compound; symmetry; theory; density of states at the Fermi level [per eV per atom]
Ga4Co3Hf2; Fmmm; DFT (r2SCAN); 0.53
IrNiCa2N2; Pmmm; DFT (r2SCAN); 0.38
In2Ni9Tb; P4/mbm; DFT (r2SCAN); 0.77
Zn2AuLa; F-43m; DFT (r2SCAN); 0.43
ScAu2Si; Cmcm; DFT (r2SCAN); 0.35
AlGa8In2; P4/mmm; DFT (r2SCAN); 0.40
Ru6Al5Si; Cmmm; DFT (r2SCAN); 0.69
CePd2Sn2; P21/m; DFT (r2SCAN); 0.57
Ba4TeSeI2; P2/m; r²SCAN+rVV10; 0.46
Mg4Sr3Ba2; P-3m1; DFT (r2SCAN); 0.97
V4AgS8; Pm; r²SCAN+rVV10; 0.16
Zn4AgY5; P4/mmm; DFT (r2SCAN); 0.87